First-principles data

| formula | space group | case | theory | remark | result |
|---|---|---|---|---|---|
| Mn2ZnAl | P4/mmm, No. 123 | (110) slab, 3.8 Å film | revPBE | - | density of states within about 0.2 eV of the Fermi level 0.916 states/eV per atom; spin polarisation near the Fermi level -52.59 %; largest spin moment on one atom 3.427 μB |
| WC-type MoN | - | (11-20) slab, 7.1 Å film | DFT-PBEsol | - | density of states within about 0.2 eV of the Fermi level 0.666 states/eV per atom |
| Ti4CS | I-4m2, No. 119 | - | DFT-PBE | - | density of states within about 0.2 eV of the Fermi level 0.563 states/eV per atom |
| InAu2Bi | P-6m2, No. 187 | (11-20) slab, 4.4 Å film | DFT-r2SCAN | doubtful | density of states within about 0.2 eV of the Fermi level 0.642 states/eV per atom |